Computed values

Task: estimate the hybrid DFT (HSE06) result for Cd4Mg4S4Se3Te in I4/mmm (remark: doubtful: the cell and its end members may not have kept one structure).
Answer: mixing enthalpy with respect to P4/mmm MgCdSSe and P4/mmm MgCdSTe 6.948 meV/atom

Task: estimate the DFT (r2SCAN) result for Mg2Cd2S2TeSe in P4/mmm.
Answer: mixing enthalpy with respect to P4/mmm MgCdSSe and P4/mmm MgCdSTe 18.05 meV/atom

Q: What does hybrid DFT (HSE06) give for Cd4Mg4S4SeTe3 in I4/mmm (remark: doubtful: the cell and its end members may not have kept one structure)?
A: The mixing enthalpy with respect to P4/mmm MgCdSSe and P4/mmm MgCdSTe is 7.044 meV/atom.